CsCl-type thallium iodide, neutral iodine interstitial, iodine-rich, 32 atoms/cell; LDA; defect formation energy 1.12 eV